First-principles data

## α-quartz SiO2(0001) surface with 9.7 geminal OH groups per nm², etch step (*O)2SiF2 + HCl(g) + NH3(g) → (*O)SiClF2 + *OH + NH3(g) (HCl breaking the Si-O back bond, with NH3 as the proton's relay), periodic slab with a lateral area of 1.44 nm²
RPBE//r2SCAN+rVV10 results
remark: not checked against measurements; a proton is already shared or passed in the adsorbed state
combined adsorption energy E_ads of both molecules in the pre-reaction complex (negative if favourable): -0.69 eV

## β-phase Si3N4 (10-10) surface functionalized with NH2 at 4.5 groups/nm² and NH at 4.5 groups/nm², etch step (*N)3SiF + HF(g) + HF(g) → (*N)2SiF2 + *NH + HF(g) (HF breaking the Si-N back bond, with a second HF as the proton's relay), periodic slab with a lateral area of 1.32 nm²
r2SCAN+rVV10 results
remark: not checked against measurements
combined adsorption energy E_ads of both molecules in the pre-reaction complex (negative if favourable): -1.07 eV
ΔE_rxn with reactants and products at infinite separation: -0.49 eV
ΔE on going from isolated reactants to isolated products at the preferred site among those tested: -0.69 eV